First-principles data

Formula; System; Method; Remark; Result
clean C54 TiSi₂(001) surface; "surface Ti atom (bonded to 7 Si, and to C of the adsorbate; level with the adsorbate-free surface's top heavy atom) beside intact adsorbed SiMe3(NHSiMe3), coverage 0.64 per nm²"; r²SCAN ΔSCF on r²SCAN+rVV10 geometries; "its lab check passed, but had no case like this; the thin slab distorts; the surface is metastable, as it has a lower form; its calibration, in a metal, may not carry over; a bond of the surface opens"; Ti 2p3/2 core-level binding energy relative to EF (calibrated against one experimental peak) 453.92 eV
hydroxylated anatase TiO2(001), with 4.7 terminal OH per nm²; "surface Ti atom (bonded to 5 O, and to Cl of the adsorbate; 1.6 Å below the adsorbate-free surface's top heavy atom) beside the adsorbed product of the step O-H* + TiCl4 → O-TiCl3* + HCl, coverage 0.78 per nm²"; r²SCAN ΔSCF on r²SCAN+rVV10 geometries; "its lab check passed, but had no case like this; the real surface's full reconstruction is left out; its calibration, in a metal, may not carry over; the product may have lower forms; less sure for a transition metal in a compound"; binding energy Eb of the titanium 2p3/2 level with respect to the vacuum level of the surface without adsorbates (calibrated to one measured line) 463.44 eV
bare TiN (100) substrate; "surface Ti atom (bonded to 5 N, and to Cl of the adsorbate; 0.1 Å below the adsorbate-free surface's top heavy atom; one of 3 alike) beside intact adsorbed SiHCl3, coverage 0.86 per nm²"; r²SCAN ΔSCF on r²SCAN+rVV10 geometries; "its lab check passed, but had no case like this; its calibration, in a metal, may not carry over; at best metastable, as a reacted form is lower"; Ti 2p3/2 core-level binding energy relative to EF (calibrated against one experimental peak) 454.73 eV
monoclinic HfO₂(001) sandwiched between Ti₃AlC(001) electrodes; "Ti atom (bonded to 1 O at 1.94 Å, 1 C at 2.09 Å and 4 Al at 2.75 to 3.05 Å; in the electrode's outer plane) in a stack"; LAK ΔSCF on r²SCAN geometries; "atoms' shifts narrowly missed their lab check; one small model of the interface; the stack's own moments are left out"; "Ti 2p3/2 core-level binding energy referenced to EF and calibrated against one experimental peak 454.50 eV; ΔEB(Ti 2p) relative to the mean line inside the electrode 0.39 eV"
TiN(001)/a-ZrO₂/TiN(001) stack with 5.2 extra O atoms per nm²; "Ti atom (bonded to 3 O at 1.92 to 2.08 Å and 4 N at 2.24 to 2.37 Å; bonded to the added O; 0.6 Å outside the electrode's outer plane) at interstitial O (1.7 Å into the amorphous ZrO2 from the electrode's outer plane) in a stack"; PBEsol ΔSCF on r²SCAN geometries; "atoms' shifts narrowly missed their lab check; one small model of the interface; includes a wider rearrangement of the stack; atoms move off their sites"; "Ti 2p3/2 core-level binding energy referenced to EF and calibrated against one experimental peak 456.72 eV; ΔBE of Ti 2p (reference: mean line inside the electrode, defect absent) 1.19 eV; initial-state Ti 2p CLS vs. the mean electrode-interior line without the defect 1.11 eV; final-state shift ΔE_final(Ti 2p) from the defect-free electrode-interior average 0.08 eV"
TiN(001)/a-HfO₂/TiN(001) stack with 5.2 extra O atoms per nm²; mean line of the regular Ti atoms inside the electrode in a stack; r²SCAN ΔSCF; "one small model of the interface; the stack has a lower, rebuilt form"; Ti 2p3/2 core-level binding energy referenced to EF and calibrated against one experimental peak 455.06 eV
gaseous tetraethoxotitanium (Ti(OEt)4); Ti atom (bonded to 4 O), isolated molecule; PBEsol ΔSCF on r²SCAN+rVV10 geometries; "its calibration, in a metal, may not carry over; less sure for a transition metal in a compound"; Ti 2p3/2 photoelectron peak position on a vacuum-referenced binding-energy scale calibrated with one experimental line 462.12 eV